Calculated properties

Task: estimate the LDA result for BaSr3Au6 (Amm2) (remark: doubtful: it includes the strain energy of another functional's geometry).
Answer: formation energy -0.57 eV atom⁻¹

Task: estimate the PBEsol result for the neutral $\mathrm{V_{In}}$ defect in InMg$_7$ (Fm-3m, #225) (supercell of 64 atoms, under magnesium-rich conditions) (remark: doubtful).
Answer: E$_{form}$ 0.86 eV

Q: What does rVV10 give for a 2D sheet of Sc$_2$Se$_3$ (R-3m, #166) (1-layer-thick film)?
A: The calculated bandgap is 1.42 eV.
As measured, bulk Sc2Se3 (Fddd) has a band gap of 2.13 eV.

Q: What does PBEsol give for ordered Mg$_{0.5}$Hg$_{0.5}$Se$_{0.125}$S$_{0.125}$Te$_{0.75}$ (Cm, #8)?
A: The volume per atom is 31.9 Å³ per atom.

Q: What does r2SCAN give for In$_5$Ag$_2$Sr (Immm, #71)?
A: The unit cell dimension a is 4.466 angstrom, the b-axis lattice constant is 8.164 angstrom, the lattice constant c is 11.05 angstrom, the mass density is 7.234 g/cm3, the average nearest-neighbor distance ⟨d$_{NN}$⟩ is 2.852 angstrom and the shortest interatomic contact is 2.748 angstrom.

Q: What does HSE06 give for Ni$_2$Co$_2$Ru$_3$ (010) (Cm, #8) (5.1 Å slab)?
A: The calculated bandgap is 0.00 eV.

Task: estimate the r2SCAN+SOC result for the neutral $\mathrm{V_{Sr}}$ defect in ZnCuIrSr (R3m, #160) (periodic cell with 32 atoms).
Answer: density of states within about 0.4 eV of the Fermi energy 0.435 states/eV per atom

Q: What does MN12-SX give for ordered K$_{0.75}$Na$_{0.25}$NbO$_3$ (Im-3m, #229)?
A: The calculated bandgap is 3.18 eV.

Task: estimate the LDA result for the neutral $\mathrm{V_{Ag}}$ defect in AgPd$_3$Ca$_2$ (R-3m, #166) (periodic cell with 24 atoms).
Answer: density of states within about 0.4 eV of the Fermi energy 0.447 states/eV per atom

Q: What does optB88-vdW give for Ni$_2$PtRh (100) (I-4m2, #119) (3.6 Å slab)?
A: The work function φ is 5.18 eV.

Task: estimate the PBEsol result for a thin film exposing the (111) face of CeO$_2$ (around 9 angstroms thick, outermost oxygen swapped out for selenium).
Answer: ionization potential 6.71 eV

Q: What does PBEsol give for the (010) surface of MnFe5Co2 (Cmm2) (9.9 Å film) (remark: doubtful)?
A: The density of states within about 0.2 eV of the Fermi energy is 1.101 states/eV per atom, the spin polarization near the Fermi level is -24.34 % and the maximum spin magnetic moment on a single atom is 2.728 Bohr magnetons.

Task: estimate the r2SCAN result for the $\mathrm{Ge_{Al}}$ defect (site 2 of 3) in Al$_6$CuRu$_7$ (P4/mmm, #123) (x_Ge = 16.7%).
Answer: density of states within about 0.4 eV of the Fermi energy 0.788 states/eV per atom

Task: estimate the r2SCAN+SOC result for the $\mathrm{C_{N}}$ defect (site 1 of 4) in Al$_6$GaN$_7$ (Imm2, #44) (x_C = 7.14%).
Answer: net spin magnetisation per cell 0.998 Bohr magnetons, maximum spin magnetic moment on a single atom 0.344 Bohr magnetons and magnitude of the largest atomic orbital magnetic moment 0.000 Bohr magnetons

Task: estimate the rMS-RPBEl result for the neutral $\mathrm{V_{Pd}}$ defect (site 2 of 5) in SnPd$_{12}$Sc$_3$ (P4/mmm, #123) (periodic cell with 32 atoms).
Answer: density of states within about 0.4 eV of the Fermi energy 0.615 states/eV per atom

Task: estimate the r2SCAN+D3(BJ) result for a 2D sheet of ordered ZrSnS$_{3.5}$Se$_{0.5}$ (Pm, #6) (2 monolayers) (remark: doubtful).
Answer: hole eff. mass (directional harmonic avg.) 0.454 mₑ

Task: estimate the BEEF-vdW result for CuRhTi$_6$ (100) (I4/mmm, #139) (10.6 Å slab).
Answer: work function φ 4.15 eV

Q: What does HISS give for Ga$_4$SnO$_7$ (Pmn2$_1$, #31)?
A: The calculated largest energy gap near the Fermi level is 4.493 eV and the calculated energy of the lowest unoccupied state relative to the highest occupied state is 4.493 eV.

Task: estimate the r2SCAN+SOC result for SrCo2Ga2 (I4/mmm).
Answer: density of states within about 0.2 eV of the Fermi energy 0.355 states/eV per atom

Task: estimate the HSEsol result for Cu4As (I4/m).
Answer: calculated bandgap 0.00 eV

Task: estimate the HSE06 result for GaFe$_5$ (C2/m, #12).
Answer: calculated bandgap 0.00 eV

Task: estimate the PBEsol result for the (10-10) surface of Hf2Co3Ge (P63/mmc) (8.6 Å film).
Answer: γ$_{surf}$ 2.71 J m⁻²

Q: What does r2SCAN give for the (010) surface of CaMg5Cu2 (Immm) (8.2 Å film)?
A: The work function φ is 3.31 eV.

Task: estimate the r2SCAN result for the $\mathrm{Ba_{Rb}}$ defect in ZrCdRbF$_7$ (Cmcm, #63) (1 out of 4).
Answer: unit cell dimension a 6.845 angstrom, b-axis lattice constant 10.91 angstrom, lattice constant c 8.474 angstrom, mean dopant-site bond length (CN = 10) 2.791 angstrom and volume change per atom -1.929 %